DFT results

Q: What does r²SCAN ΔSCF on r²SCAN+rVV10 geometries give for a surface Cu atom (bonded to 9 Cu, and to I of the adsorbate; level with the adsorbate-free surface's top heavy atom; one of 10 alike) beside reacted SnI4 (split into I2Sn (on Cu) and 2 × I (on Cu)) on adsorbate-free Cu (111) facet (θ = 1.14 nm⁻²) (remark: its lab check passed, but had no case like this; other products may be lower)?
A: The Cu 2p3/2 BE (vs. E_F, one-point calibration to experiment) is 932.72 eV, the Cu 2p3/2 BE shift from the substrate signal is -0.08 eV, the initial-state term of ΔE_B(Cu 2p3/2) relative to the substrate line is -0.24 eV and the ΔBE_final(Cu 2p3/2) vs. substrate peak is 0.16 eV.